Relaxed structures from a DFT study of these cases:
- an O vacancy with added H near the interface of SiO2 on the polar faces of GaN
- an O vacancy near the interface of SiO2 on the polar faces of GaN

They can include metastable forms and reference structures, such as a clean host or a free molecule. Learned potentials proposed many of the starting structures, and made any amorphous part.

A periodic cell (Ga79H7N75O72Si33, charge +1), relaxed in r2SCAN:
266
Lattice="11.4786 0 0 -0.4415 11.4701 0 0.483 -0.349 25.1699" pbc="T T T"
N 2.315 8.847 0.426
N 8.474 7.209 0.493
N 4.599 11.126 0.603
N 9.395 4.191 0.693
N 6.262 4.889 0.741
N 3.233 5.736 0.715
N 0.132 6.486 0.722
N 5.423 8.018 0.68
N 1.896 0.466 0.834
N 1.02 3.472 0.847
N 10.721 9.572 0.815
N 7.727 10.363 0.833
N 10.322 1.196 0.901
N 7.207 1.932 0.893
N 4.122 2.729 0.974
Ga 4.083 9.354 1.218
Ga 8.028 5.441 1.267
Ga 1.894 7.067 1.274
Ga 10.265 7.744 1.255
Ga 7.21 8.554 1.322
Ga 1.042 10.092 1.314
Ga 6.766 0.121 1.391
Ga 3.724 0.89 1.362
Ga 8.986 2.44 1.438
Ga 2.772 4 1.444
Ga 11.133 4.743 1.37
Ga 5.008 6.209 1.373
Ga 0.573 1.706 1.502
Ga 5.892 3.194 1.527
Ga 9.462 10.895 1.491
N 10.258 7.779 3.241
N 4.097 9.32 3.217
N 6.757 0.123 3.347
N 3.682 0.891 3.336
N 11.153 4.725 3.323
N 8.066 5.499 3.254
N 4.992 6.259 3.312
N 1.905 7.049 3.252
N 7.197 8.539 3.274
N 1.028 10.072 3.275
N 0.589 1.678 3.42
N 8.958 2.44 3.388
N 5.875 3.194 3.439
N 2.771 3.98 3.374
N 9.424 10.848 3.413
Ga 0.126 6.526 3.908
Ga 8.513 7.264 3.937
Ga 5.42 8.053 3.923
Ga 2.354 8.819 3.933
Ga 10.748 9.543 3.948
Ga 1.916 0.377 3.971
Ga 10.294 1.171 4.028
Ga 7.197 1.902 4.013
Ga 4.09 2.681 4.006
Ga 1.004 3.474 4.003
Ga 9.38 4.242 3.967
Ga 6.322 5 3.982
Ga 3.222 5.773 3.953
Ga 7.642 10.317 3.973
Ga 4.549 11.08 3.965
N 1.897 0.376 5.925
N 7.179 1.91 5.949
N 1 3.457 5.934
N 9.375 4.24 5.917
N 6.309 4.999 5.93
N 3.232 5.761 5.899
N 0.131 6.52 5.882
N 8.509 7.274 5.901
N 5.429 8.049 5.897
N 2.354 8.826 5.896
N 10.752 9.555 5.903
N 7.641 10.319 5.929
N 4.549 11.085 5.93
N 10.29 1.159 5.975
N 4.081 2.688 5.956
Ga 8.944 2.447 6.544
Ga 11.151 4.728 6.534
Ga 1.91 7.037 6.511
Ga 10.274 7.788 6.54
Ga 6.76 0.123 6.572
Ga 3.654 0.887 6.561
Ga 0.598 1.666 6.574
Ga 5.862 3.211 6.556
Ga 2.754 3.991 6.557
Ga 8.059 5.506 6.592
Ga 4.988 6.269 6.571
Ga 7.191 8.544 6.572
Ga 4.114 9.305 6.579
Ga 1.019 10.075 6.581
Ga 9.418 10.815 6.553
N 1.931 7.041 8.443
N 6.767 0.126 8.532
N 3.643 0.89 8.517
N 0.609 1.657 8.536
N 8.925 2.443 8.474
N 5.847 3.215 8.505
N 2.721 4.002 8.499
N 11.143 4.707 8.481
N 4.992 6.264 8.537
N 10.265 7.792 8.498
N 7.199 8.549 8.54
N 9.436 10.802 8.507
N 8.038 5.5 8.559
N 4.124 9.303 8.56
N 1.018 10.081 8.564
Ga 10.27 1.163 9.028
Ga 0.161 6.513 9.004
Ga 7.167 1.935 9.134
Ga 4.051 2.719 9.063
Ga 9.374 4.21 9.135
Ga 4.548 11.12 9.13
Ga 1.908 0.381 9.238
Ga 0.98 3.453 9.184
Ga 6.269 4.973 9.229
Ga 3.217 5.764 9.176
Ga 8.513 7.276 9.199
Ga 5.463 8.017 9.208
Ga 2.332 8.787 9.165
Ga 10.749 9.536 9.217
Ga 7.675 10.331 9.178
N 10.234 1.174 10.912
N 0.224 6.514 10.872
N 3.983 2.749 10.951
N 7.125 1.941 11.087
N 9.355 4.195 11.081
N 3.228 5.757 11.102
N 2.367 8.794 11.132
N 7.738 10.357 11.132
N 4.534 11.139 11.116
N 0.904 3.425 11.213
N 6.22 4.941 11.242
N 8.508 7.262 11.182
N 5.487 8.038 11.237
N 1.925 0.386 11.32
N 10.792 9.479 11.265
Ga 4.131 9.328 11.489
Ga 11.105 4.835 11.602
Ga 6.795 0.147 11.71
Ga 3.744 1.035 11.735
Ga 0.44 1.572 11.698
Ga 8.918 2.404 11.677
Ga 5.72 3.109 11.711
Ga 10.348 7.592 11.666
Ga 9.535 10.896 11.696
Ga 2.719 3.992 11.792
Ga 8.013 5.442 11.762
Ga 1.893 6.982 11.794
Ga 4.923 6.248 11.938
Ga 7.272 8.607 11.899
Ga 1.084 10.016 11.976
O 10.627 6.032 13.063
O 10.925 0.298 13.221
O 4.877 2.038 13.209
H 2.722 3.941 13.321
H 1.671 6.879 13.301
O 8.914 1.984 13.448
O 6.619 -0.174 13.455
O 8.153 5.333 13.564
O 7.39 8.929 13.702
O 4.835 6.282 13.776
O 1.37 9.718 13.757
Si 9.583 5.585 14.23
Si 9.791 0.915 14.27
Si 7.045 10.348 14.417
Si 4.953 2.408 14.803
O 3.238 8.073 14.795
O 8.459 11.12 14.795
O 6.055 3.617 14.892
O 10.091 4.249 14.966
Si 2.358 9.418 14.978
O 3.447 10.633 15.037
Si 3.967 6.66 15.073
O 3.506 2.911 15.34
O 9.618 6.827 15.28
O 2.826 5.507 15.354
O 10.546 1.679 15.495
O 0.955 3.521 15.636
O 5.399 1.181 15.744
O 6.055 10.218 15.718
Si 10.868 3.211 15.913
Si 2.473 4.021 15.876
Si 4.696 11.064 15.986
O 7.36 5.837 16.059
Si 6.764 4.306 16.17
Si 8.514 6.943 16.434
O 1.596 9.25 16.418
O 4.808 6.824 16.5
O 7.893 3.3 16.73
O 8.17 8.515 16.687
O 10.569 9.666 16.906
O 5.594 4.463 17.303
O 10.367 3.413 17.474
O 2.541 4.09 17.492
Si 9.051 9.61 17.509
O 4.211 10.804 17.507
Si 0.545 9.418 17.614
O 8.207 10.98 17.678
Si 5.283 5.979 17.808
O 9.13 6.477 17.869
Si 8.832 3.227 18.052
O 0.948 10.698 18.552
O 6.591 6.448 18.684
O 8.626 1.834 18.82
O 4.014 5.892 18.844
Si 2.812 4.842 18.852
Si 4.911 -0.147 19.011
Si 8.055 0.332 18.966
H 0.576 5.338 18.983
O 9.398 9.191 19.047
O 6.462 0.289 19.082
O 8.369 4.386 19.104
O 1.383 5.876 19.063
Si 8.128 5.992 19.06
O 4.046 1.213 19.262
Si 0.883 7.638 19.409
O 2.881 3.699 19.952
O 4.063 10.092 20.012
Si 1.221 -0.136 20.057
O 2.259 8.128 20.076
O 1.677 1.41 20.216
Si 3.155 2.114 20.278
O 8.16 11.107 20.332
O 8.582 6.671 20.443
Si 9.443 10.143 20.375
O 11.185 7.237 20.475
O 10.716 11.134 20.461
Si 2.901 9.402 20.915
O 1.705 10.483 21.063
Si 9.751 7.419 21.277
O 9.501 9.001 21.499
O 3.975 2.224 21.651
O 5.316 0.041 22.346
O 3.241 8.838 22.39
Si 4.839 1.499 22.808
O 9.68 6.773 22.777
O 5.714 8.966 23.401
O 6.078 2.247 23.544
O 4.936 4.471 23.496
O 11.071 4.614 23.52
O 2.344 5.045 23.544
O 1.131 7.649 23.492
O 9.805 2.242 23.597
O 8.386 4.437 23.623
O 6.985 6.569 23.632
O 1.125 1.155 23.696
O 7.795 -0.254 23.776
O 4.286 6.909 23.798
O 8.33 8.632 23.814
Si 2.328 8.677 23.761
O 1.755 10.205 23.829
Ga 5.605 10.709 23.787
O 9.917 10.655 23.809
O 3.692 1.105 23.945
Ga 0.785 5.899 23.946
Si 8.545 7.045 23.924
Si 9.811 3.778 24.041
Ga 6.624 4.014 23.967
Ga 10.862 0.895 24.105
Si 3.792 5.378 24.092
Si 5.747 7.563 24.082
Si 2.336 0.285 24.247
Si 8.453 10.168 24.234
H 7.66 1.552 25.037
H 1.515 3.073 24.993
H 11.144 9.339 24.968
H 4.671 2.402 25.129

A periodic cell (Ga79H7N75O72Si33, charge +1), relaxed in r2SCAN:
266
Lattice="11.4786 0 0 -0.4415 11.4701 0 0.483 -0.349 25.1699" pbc="T T T"
N 2.328 8.858 0.431
N 8.48 7.222 0.494
N 4.602 11.141 0.613
N 9.4 4.203 0.696
N 6.268 4.899 0.739
N 3.238 5.746 0.72
N 0.138 6.5 0.722
N 5.43 8.029 0.686
N 1.906 0.478 0.824
N 1.026 3.482 0.845
N 10.732 9.586 0.81
N 7.73 10.375 0.833
N 10.327 1.206 0.9
N 7.213 1.942 0.893
N 4.13 2.738 0.98
Ga 4.093 9.366 1.228
Ga 8.034 5.453 1.269
Ga 1.9 7.076 1.28
Ga 10.271 7.756 1.257
Ga 7.218 8.565 1.325
Ga 1.05 10.105 1.316
Ga 6.772 0.134 1.399
Ga 3.729 0.902 1.377
Ga 8.992 2.452 1.44
Ga 2.778 4.008 1.448
Ga 11.14 4.755 1.369
Ga 5.015 6.217 1.377
Ga 0.578 1.716 1.498
Ga 5.899 3.205 1.529
Ga 9.467 10.905 1.489
N 10.263 7.789 3.242
N 4.103 9.329 3.222
N 3.687 0.9 3.343
N 11.159 4.735 3.322
N 8.072 5.508 3.256
N 4.998 6.267 3.315
N 1.91 7.059 3.255
N 7.203 8.548 3.276
N 1.035 10.082 3.274
N 6.763 0.132 3.351
N 0.595 1.686 3.417
N 8.964 2.449 3.389
N 5.881 3.203 3.441
N 2.776 3.989 3.377
N 9.429 10.856 3.411
Ga 0.13 6.534 3.912
Ga 8.519 7.273 3.941
Ga 5.427 8.06 3.928
Ga 2.36 8.828 3.937
Ga 1.919 0.386 3.976
Ga 10.299 1.179 4.029
Ga 7.203 1.912 4.017
Ga 4.096 2.691 4.011
Ga 1.009 3.482 4.005
Ga 9.386 4.251 3.969
Ga 6.329 5.008 3.987
Ga 3.228 5.782 3.957
Ga 10.754 9.552 3.95
Ga 7.649 10.325 3.977
Ga 4.555 11.088 3.972
N 1.901 0.382 5.928
N 1.004 3.463 5.936
N 9.38 4.247 5.918
N 6.314 5.006 5.933
N 3.236 5.768 5.902
N 0.136 6.526 5.883
N 8.514 7.281 5.904
N 5.434 8.055 5.9
N 2.358 8.832 5.899
N 10.757 9.561 5.904
N 7.646 10.325 5.931
N 4.553 11.091 5.934
N 10.295 1.165 5.976
N 7.184 1.917 5.952
N 4.086 2.695 5.959
Ga 8.949 2.453 6.547
Ga 11.155 4.735 6.538
Ga 1.914 7.043 6.516
Ga 10.279 7.794 6.544
Ga 6.765 0.129 6.577
Ga 3.658 0.894 6.565
Ga 0.602 1.673 6.578
Ga 5.868 3.217 6.561
Ga 2.759 3.998 6.561
Ga 8.064 5.512 6.597
Ga 4.993 6.275 6.577
Ga 7.196 8.549 6.577
Ga 4.119 9.311 6.584
Ga 1.023 10.081 6.587
Ga 9.423 10.821 6.557
N 1.934 7.045 8.447
N 6.771 0.13 8.534
N 3.646 0.893 8.519
N 0.614 1.661 8.54
N 8.929 2.446 8.477
N 5.851 3.22 8.508
N 2.725 4.008 8.502
N 11.146 4.711 8.483
N 4.996 6.268 8.541
N 10.268 7.795 8.5
N 7.202 8.552 8.544
N 9.44 10.806 8.51
N 8.042 5.503 8.562
N 4.128 9.306 8.563
N 1.022 10.084 8.568
Ga 10.274 1.167 9.034
Ga 0.164 6.517 9.011
Ga 7.17 1.939 9.138
Ga 4.054 2.723 9.066
Ga 9.378 4.213 9.14
Ga 4.551 11.124 9.134
Ga 1.912 0.384 9.242
Ga 0.983 3.458 9.188
Ga 6.271 4.977 9.236
Ga 3.222 5.769 9.183
Ga 8.517 7.279 9.205
Ga 5.466 8.02 9.216
Ga 2.336 8.791 9.17
Ga 10.752 9.538 9.223
Ga 7.679 10.334 9.183
N 10.238 1.175 10.917
N 0.225 6.515 10.879
N 3.987 2.75 10.951
N 7.128 1.942 11.089
N 9.358 4.195 11.084
N 3.233 5.76 11.11
N 2.37 8.795 11.134
N 7.74 10.358 11.136
N 4.535 11.141 11.117
N 0.906 3.429 11.214
N 6.221 4.942 11.246
N 8.51 7.262 11.186
N 5.488 8.038 11.243
N 1.928 0.386 11.326
N 10.792 9.479 11.265
Ga 4.135 9.331 11.495
Ga 11.106 4.837 11.611
Ga 6.797 0.149 11.715
Ga 3.749 1.038 11.74
Ga 0.445 1.576 11.695
Ga 8.92 2.405 11.683
Ga 5.723 3.11 11.715
Ga 10.348 7.591 11.676
Ga 9.537 10.896 11.703
Ga 2.723 3.994 11.794
Ga 8.015 5.441 11.768
Ga 1.895 6.983 11.8
Ga 7.273 8.608 11.903
Ga 4.926 6.249 11.957
Ga 1.083 10.013 11.978
O 10.618 6.033 13.07
O 10.912 0.279 13.227
O 4.884 2.034 13.207
H 2.726 3.93 13.319
H 1.671 6.877 13.305
O 8.902 1.967 13.448
O 6.163 11.278 13.455
O 8.148 5.309 13.567
O 7.39 8.922 13.706
O 4.854 6.277 13.797
O 1.358 9.682 13.754
Si 9.576 5.57 14.237
Si 9.782 0.904 14.276
Si 7.035 10.337 14.422
Si 4.933 2.4 14.806
O 3.254 8.057 14.802
O 8.443 11.116 14.806
O 6.021 3.616 14.924
O 10.098 4.236 14.963
Si 2.349 9.386 14.974
O 3.422 10.616 15.032
Si 3.96 6.631 15.087
O 3.476 2.887 15.317
O 2.805 5.486 15.303
O 9.584 6.811 15.286
O 10.547 1.668 15.489
O 5.378 1.165 15.739
O 0.952 3.508 15.678
O 6.034 10.203 15.716
Si 10.862 3.2 15.927
Si 2.47 4.014 15.883
Si 4.674 11.05 15.971
O 7.316 5.824 16.071
Si 6.734 4.292 16.207
Si 8.474 6.927 16.436
O 1.582 9.195 16.408
O 4.753 6.768 16.552
O 7.872 3.287 16.745
O 8.128 8.502 16.679
O 10.547 9.6 16.904
O 5.583 4.431 17.363
O 10.343 3.382 17.474
O 2.639 4.117 17.476
Si 9.025 9.582 17.503
O 4.185 10.791 17.497
Si 0.526 9.35 17.603
O 8.203 10.968 17.673
Si 5.246 5.936 17.872
O 9.092 6.475 17.87
Si 8.822 3.217 18.063
O 0.926 10.652 18.517
O 6.565 6.426 18.732
O 8.616 1.822 18.832
Si 2.668 4.883 18.86
O 3.982 5.888 18.937
Si 4.89 -0.087 18.969
Si 8.043 0.324 18.955
O 1.406 5.929 19.003
O 9.357 9.16 19.044
O 6.446 0.298 19.053
O 8.35 4.372 19.114
Si 8.12 5.978 19.077
O 4.042 1.279 19.191
Si 0.844 7.435 19.304
H 3.139 7.398 19.725
O 2.757 3.686 19.932
Si 1.18 -0.211 20.024
O 2.428 8.034 19.984
O 4.015 10.178 20.018
Si 3.138 2.133 20.247
O 1.734 1.283 20.27
O 8.113 11.078 20.324
O 8.624 6.657 20.447
Si 9.406 10.126 20.36
O 10.664 11.142 20.406
O 11.245 7.296 20.52
Si 2.924 9.432 20.933
O 1.55 10.243 20.997
Si 9.783 7.425 21.279
O 9.491 9.002 21.499
O 4.009 2.242 21.595
O 5.262 0.042 22.378
O 3.262 8.79 22.355
Si 4.833 1.535 22.792
O 9.702 6.794 22.789
O 5.693 8.985 23.417
O 6.094 2.262 23.511
O 4.939 4.481 23.504
O 11.083 4.624 23.53
O 2.349 5.068 23.544
O 1.154 7.676 23.502
O 9.806 2.255 23.602
O 8.396 4.459 23.627
O 6.987 6.583 23.629
O 1.118 1.132 23.682
O 7.791 -0.244 23.772
O 4.291 6.922 23.805
O 8.317 8.642 23.816
Si 2.368 8.68 23.769
O 1.882 10.238 23.788
Ga 5.599 10.732 23.805
O 9.913 10.662 23.808
O 3.671 1.205 23.934
Ga 0.789 5.92 23.945
Si 8.552 7.055 23.922
Si 9.819 3.792 24.043
Ga 6.633 4.024 23.962
Ga 10.858 0.902 24.104
Si 3.796 5.389 24.099
Si 5.754 7.578 24.09
Si 2.359 0.315 24.241
Si 8.448 10.177 24.233
H 7.669 1.561 25.037
H 1.524 3.09 24.991
H 11.147 9.348 24.963
H 4.665 2.405 25.134

A periodic cell (Ga79H7N75O72Si33, charge +3), relaxed in HSE06:
266
Lattice="11.4786 0 0 -0.4415 11.4701 0 0.483 -0.349 25.1699" pbc="T T T"
N 2.251 8.968 0.43
N 3.075 5.804 0.48
N 8.43 7.302 0.518
N 4.579 11.188 0.589
N 9.323 4.255 0.701
N 6.187 4.964 0.69
N 0.041 6.569 0.675
N 5.372 8.082 0.65
N 1.877 0.558 0.831
N 0.948 3.542 0.829
N 10.689 9.65 0.834
N 7.698 10.389 0.782
N 10.282 1.256 0.907
N 7.174 1.988 0.887
N 4.076 2.803 0.948
Ga 1.813 7.151 1.202
Ga 4.047 9.43 1.206
Ga 11.069 4.81 1.35
Ga 7.959 5.511 1.255
Ga 4.907 6.267 1.283
Ga 10.208 7.84 1.296
Ga 7.157 8.614 1.338
Ga 6.754 0.174 1.372
Ga 3.705 0.962 1.358
Ga 8.944 2.495 1.444
Ga 2.709 4.069 1.367
Ga 0.988 10.204 1.353
Ga 0.527 1.777 1.509
Ga 5.853 3.254 1.492
Ga 9.412 10.958 1.487
N 8.026 5.556 3.236
N 4.934 6.307 3.232
N 1.868 7.103 3.18
N 4.067 9.375 3.193
N 6.738 0.173 3.327
N 3.666 0.948 3.32
N 2.738 4.047 3.31
N 11.119 4.789 3.302
N 10.228 7.839 3.253
N 7.162 8.59 3.273
N 1 10.138 3.289
N 0.565 1.736 3.419
N 8.932 2.495 3.386
N 5.852 3.25 3.403
N 9.389 10.902 3.408
Ga 6.277 5.055 3.946
Ga 3.181 5.829 3.915
Ga 0.102 6.58 3.891
Ga 8.48 7.311 3.934
Ga 5.378 8.092 3.892
Ga 2.328 8.862 3.905
Ga 4.531 11.133 3.946
Ga 1.901 0.445 3.966
Ga 10.268 1.227 4.018
Ga 7.17 1.958 3.998
Ga 4.067 2.748 3.967
Ga 0.98 3.538 3.981
Ga 9.348 4.296 3.953
Ga 10.717 9.605 3.952
Ga 7.612 10.37 3.971
N 1.9 0.426 5.913
N 7.172 1.955 5.937
N 4.084 2.735 5.92
N 0.999 3.503 5.921
N 9.366 4.276 5.905
N 6.293 5.041 5.898
N 3.217 5.808 5.862
N 0.126 6.564 5.86
N 8.503 7.307 5.895
N 5.411 8.078 5.868
N 2.345 8.849 5.868
N 10.739 9.596 5.902
N 7.627 10.36 5.922
N 4.541 11.123 5.91
N 10.286 1.203 5.961
Ga 3.661 0.939 6.535
Ga 8.94 2.481 6.536
Ga 5.859 3.255 6.546
Ga 2.768 4.033 6.525
Ga 11.142 4.776 6.511
Ga 1.897 7.067 6.509
Ga 10.272 7.82 6.527
Ga 7.175 8.576 6.536
Ga 1.026 10.115 6.534
Ga 9.407 10.866 6.53
Ga 6.748 0.169 6.556
Ga 0.591 1.705 6.554
Ga 8.044 5.531 6.571
Ga 4.974 6.299 6.551
Ga 4.103 9.342 6.551
N 6.772 0.162 8.519
N 3.674 0.932 8.495
N 0.624 1.676 8.534
N 8.947 2.451 8.476
N 5.874 3.247 8.507
N 2.778 4.032 8.464
N 11.151 4.745 8.457
N 8.049 5.502 8.543
N 5 6.275 8.521
N 1.922 7.049 8.455
N 10.28 7.815 8.502
N 7.197 8.564 8.505
N 4.123 9.331 8.539
N 1.051 10.111 8.505
N 9.438 10.848 8.484
Ga 10.284 1.186 9.048
Ga 0.164 6.521 9.044
Ga 7.188 1.965 9.137
Ga 4.087 2.747 9.076
Ga 1.03 3.509 9.083
Ga 9.396 4.215 9.13
Ga 8.504 7.279 9.131
Ga 2.33 8.805 9.141
Ga 10.779 9.601 9.12
Ga 7.674 10.35 9.117
Ga 4.559 11.148 9.113
Ga 1.959 0.39 9.176
Ga 6.286 5.001 9.244
Ga 3.234 5.786 9.185
Ga 5.455 8.03 9.161
N 10.324 1.171 10.985
N 4.059 2.758 10.977
N 1.018 3.478 11.049
N 0.173 6.513 10.967
N 7.174 1.95 11.113
N 9.405 4.146 11.063
N 3.242 5.779 11.12
N 8.527 7.255 11.141
N 2.36 8.803 11.102
N 10.854 9.552 11.131
N 7.743 10.351 11.062
N 4.555 11.146 11.11
N 5.472 8.034 11.175
N 1.993 0.393 11.312
N 6.275 4.971 11.293
Ga 0.606 1.681 11.396
Ga 10.332 7.758 11.386
Ga 4.126 9.33 11.414
Ga 11.164 4.751 11.624
Ga 9.53 10.858 11.65
Ga 6.819 0.142 11.653
Ga 8.969 2.373 11.742
Ga 5.775 3.13 11.728
Ga 3.799 1.058 11.799
Ga 2.769 4.006 11.793
Ga 8.11 5.417 11.786
Ga 1.896 6.998 11.83
Ga 7.251 8.589 11.754
Ga 4.933 6.272 11.977
Ga 1.12 10.031 11.98
O 4.777 1.954 13.329
H 2.717 3.849 13.32
H 1.734 6.984 13.349
O 6.707 -0.118 13.429
O 11.188 5.151 13.379
O 10.186 11.133 13.361
O 8.934 1.703 13.477
O 8.501 5.167 13.524
O 7.28 8.849 13.563
O 4.801 6.396 13.812
O 1.554 9.693 13.758
Si 9.785 0.641 14.298
Si 9.9 5.179 14.313
Si 6.821 10.176 14.304
Si 4.945 2.255 14.946
O 6.175 3.349 14.988
Si 2.249 9.28 15.141
O 8.288 10.815 15.058
Si 4.002 6.557 15.206
O 3.167 7.963 15.166
O 9.99 3.902 15.301
O 9.909 6.522 15.261
O 10.671 1.353 15.44
O 2.899 5.354 15.357
O 5.819 9.93 15.534
O 3.589 2.845 15.635
O 3.188 10.529 15.613
O 5.344 0.954 15.849
O 1.027 3.269 15.772
Si 10.959 2.865 16.031
Si 2.48 3.963 16.065
O 7.629 5.517 16.076
Si 6.964 4.007 16.25
Si 4.659 10.86 16.199
Si 8.74 6.71 16.347
O 8.355 8.327 16.291
O 1.168 9.117 16.404
Si 8.715 9.89 16.433
O 4.97 6.583 16.57
O 10.295 10.21 16.565
O 7.971 2.88 16.843
O 5.823 4.248 17.372
Si 0.109 9.746 17.386
O 7.87 10.651 17.539
O 10.493 2.807 17.595
O 2.355 4.355 17.636
H 2.064 0.078 17.667
O 4.686 10.46 17.759
Si 5.516 5.753 17.885
O 9.271 6.441 17.858
Si 8.951 2.792 18.138
O 0.976 11.066 18.204
O 11.037 9.063 18.729
O 6.862 6.191 18.759
O 8.719 1.39 18.944
O 4.304 5.616 18.95
Si 8.312 -0.177 19.024
O 8.617 4.106 19.039
Si 3.157 4.48 19.016
Si 8.42 5.722 19.045
O 3.752 2.996 19.208
Si 4.913 10.68 19.344
O 4.452 0.499 19.651
O 6.43 11.073 19.667
O 8.857 10.311 19.847
Si 1.172 11.183 20.004
Si 10.292 9.668 20.08
Si 3.68 1.773 20.214
O 4.465 9.351 20.187
O 2.14 1.179 20.289
O 2.213 4.858 20.288
O 9.111 6.219 20.444
O 2.022 9.912 20.41
O 11.171 10.958 20.525
O 2.65 7.375 20.811
Si 3.154 8.908 21.028
O 10.3 8.458 21.111
Si 1.898 6.042 21.317
O 0.269 6.24 21.388
Si 10.233 6.876 21.394
O 4.215 2.327 21.61
O 5.35 0.105 22.395
O 3.253 9.051 22.628
Si 4.896 1.562 22.854
O 2.344 5.564 22.914
O 9.818 6.697 22.981
O 4.856 4.52 23.361
O 5.854 9.039 23.367
O 6.076 2.324 23.646
O 9.731 2.268 23.614
O 8.37 4.476 23.605
O 11.15 4.517 23.617
O 7.036 6.648 23.634
O 1.051 7.815 23.551
O 4.37 7.007 23.677
O 8.48 8.703 23.652
O 7.825 -0.189 23.758
O 1.092 1.348 23.754
O 1.579 10.375 23.798
O 9.947 10.719 23.802
Ga 5.639 10.755 23.807
O 3.651 1.204 23.891
Ga 6.582 4.106 23.93
Si 3.766 5.534 23.862
Ga 0.441 6.121 23.913
Si 2.206 8.876 23.863
Si 8.575 7.137 23.954
Ga 10.837 0.963 24.107
Si 9.768 3.794 24.06
Si 5.799 7.65 24.055
Si 8.476 10.218 24.184
Si 2.287 0.43 24.255
H 7.643 1.615 25.033
H 1.383 3.08 24.984
H 11.108 9.425 24.989
H 4.648 2.457 25.107
